Task: estimate the r²SCAN+rVV10 result for the band of the O-H stretch of hydrogen-bonded OH bonded to Si (the higher in wavenumber of 2 such; one mode per cell) at the reacting site before the step In-O-H* + HfCl4 → In-O-HfCl3* + HCl (earlier: InMe3 binds at O-H and loses Me as CH4, then H2O replaces the grafted group's Me with OH, releasing CH4 (twice)) on α-cristobalite SiO2(101) with 4.9 single silanols per nm² (1.6 nm² cell) (remark: such values missed their lab check in r2SCAN+rVV10; rough for a hydrogen-bonded group).
Answer: 0→1 transition wavenumber (Morse oscillator estimate) 3148 cm-1

Task: estimate the r²SCAN+rVV10 result for the band of the O-H stretch of weakly hydrogen-bonded OH bonded to two Zn (one mode per cell) at the reacting site after the step O-H* + MoO2Cl2 → O-MoO2Cl* + HCl on amorphous InGaZnO4 with 6.9 OH per nm² (1.2 nm² cell) (remark: such values missed their lab check in r2SCAN+rVV10; one small patch, and a learned potential made the glass; the product may have lower forms; rough for a hydrogen-bonded group).
Answer: 0→1 transition wavenumber (Morse oscillator estimate) 3512 cm-1